According to r2SCAN meta-GGA, HoCoSi (Pnma) has a density of 8.53 g/cm^3, a decomposition energy ΔE_d (compound minus competing phases) of 33 meV/atom and a total DOS at the Fermi energy of 0.66 per eV per atom. At the HSE06 hybrid DFT level, MgSnTe2 (P63mc) shows a theoretical minimum direct band gap of 1.06 eV. According to r2SCAN+U, ZnMn3O4 (I-42m) has a theoretical minimum direct band gap of 0.87 eV. According to r2SCAN meta-GGA, ZnSc2O4 spinel has a density of 4.38 g/cm^3, a decomposition energy ΔE_d (compound minus competing phases) of 41 meV/atom and an E_coh of 6.17 eV per atom. At the r2SCAN, from the elastic constants level, Ba3LaAlGeO8 (Pc) shows a longitudinal elastic wave velocity of the polycrystalline aggregate of 4.94 km s⁻¹, a polycrystalline shear wave velocity v_s of 2.75 km s⁻¹ and an elastic Debye temperature of 359 K. As measured, AgBr (rock-salt, Fm-3m) has a band gap of 2.7 eV. At the DD-r2SCANH with spin-orbit coupling level, wurtzite AgBr shows a theoretical bandgap of 3.34 eV. According to r2SCAN meta-GGA, CsInSi7Te12 (P1) (temperature: 300) has a phonon thermal conductivity κ_ph in the direction where it is highest, from the Boltzmann equation with r2SCAN at room temperature of 0.19 W/m-K, an average lattice thermal conductivity κ_L at room temperature without isotope scattering (Boltzmann transport equation, r2SCAN) of 0.17 W/m-K, a Γ_4ph/Γ_total of heat-carrying phonons at room temperature (r2SCAN, BTE) of 31.8 %, a phonon MFP at 50% of cumulative κ_L at room temperature from the Boltzmann transport equation with r2SCAN of 6.8 nm, a BTE-calculated LTC along the a axis at room temperature using r2SCAN of 0.16 W/m-K and a κ_L along b at room temperature (r2SCAN, phonon BTE) of 0.18 W/m-K. At the r2SCAN meta-GGA level, Be12SiB6 (P3m1) shows an optical transmission window width above the lowest-energy plasmon of 0.00 eV, a hyperbolic bandwidth of 0.00 eV, a CIELAB chroma of 15, a lightness in CIE L*a*b* colour space of 53, an a* of 12 and a CIELAB b* of -8. According to phonons at Γ and the response to a field (r2SCAN+rVV10), ordered Cd0.25Zn0.75Sb2 (P21) (temperature: 600, bands: hse06, carriers: electrons, doping: 19) has an AMSET input static dielectric constant ε_0 of 13.5 and an effective phonon energy for polar optical scattering of 17 meV. According to r2SCAN meta-GGA, ordered Hf0.5Ti0.5C (R-3m) has a charge-current spin polarization P_j (majority spin positive) of 0.00 %, a lowest intraband plasma frequency over all polarization directions of 3.74 eV, a max. eigenvalue of the ω_p tensor of 3.89 eV, a resistivity–mean free path product of 25.1 10⁻¹⁶ Ω m², a ρλ along the best axis of 23.4 10⁻¹⁶ Ω m² and a ρλ along the worst axis of 26.0 10⁻¹⁶ Ω m². According to HSE06 hybrid DFT, NbSbO5 (Cmcm) has a theoretical bandgap of 4.10 eV. At the r2SCAN+rVV10 level, Sb3AsO6 (P-1) shows a density of 5.35 g/cm^3, a decomposition energy ΔE_d (compound minus competing phases) of 18 meV/atom and an E_coh of 4.26 eV per atom. At the r2SCAN meta-GGA level, Mn2HF3 (P42/m) shows a magnetization M of 0.00 μB per atom. At the r2SCAN meta-GGA level, AlTaO4 (I41md) shows a formation energy from the elements of -3.17 eV per atom. At the r2SCAN meta-GGA level, the (01-13) surface of Sc4Zr2Tc3Al3 (P-3m1) shows a surface energy σ of 1.87 J/m2. At the r2SCAN meta-GGA level, Hf2V3Si (P63/mmc) shows a density of 9.07 g/cm^3, a decomposition energy ΔE_d (compound minus competing phases) of 57 meV/atom, an E_coh of 5.57 eV per atom and a total DOS at the Fermi energy of 0.59 per eV per atom. At the DFT (PBEsol) level, the Os4AlSi3 (110) surface (P4/mmm) shows a surface energy σ of 2.29 J/m2. According to r2SCAN+U, NbMoO4 (P2/c) has a density of 5.91 g/cm^3 and a decomposition energy ΔE_d (compound minus competing phases) of -60 meV/atom. At the r2SCAN+U level, Cu3Co2ScO6 (P63/mcm) shows a density of 5.81 g/cm^3 and a decomposition energy ΔE_d (compound minus competing phases) of 41 meV/atom. According to G₀W₀@PBEsol, Mn3Ni2Cu (P-3m1) has a τ_e at 2 eV (G₀W₀, PBEsol starting point) of 2.8 fs, an electron inelastic mean free path at 2 eV (G0W0 on top of PBEsol) of 1.0 nm, an electron inelastic mean free path at 5 eV (G0W0 on top of PBEsol) of 0.9 nm, a quasihole lifetime at 2 eV from one-shot GW on top of PBEsol of 3.8 fs, a hole IMFP at 2 eV from PBEsol-based G0W0 of 0.4 nm and a λ_maj/λ_min for 2 eV electrons (G0W0/PBEsol) of 19.8. At the r2SCAN meta-GGA level, MgSiF6 (R-3) shows a volume of 11.2 Å^3/atom. According to r2SCAN meta-GGA, Mo2Os7C (P-6m2) has a TDDFT reflectance at 58.4 nm of 41.7 %, a TDDFT reflectance at 30.4 nm of 1.4 %, a TDDFT absorption depth at 58.4 nm of 3.8 nm and a TDDFT absorption depth at 30.4 nm of 14.9 nm. At the Meep, on r2SCAN level, RuOs2B6 (Pmmn) shows a wire-grid polarizer extinction ratio at 248 nm of 40.0 dB and a TM transmittance of the wire-grid polarizer at 248 nm of 41 %. According to r2SCAN+U, K3MoO4 (P-1) has a modulus of rigidity (G) of 21 GPa and a Young's modulus E of 54 GPa.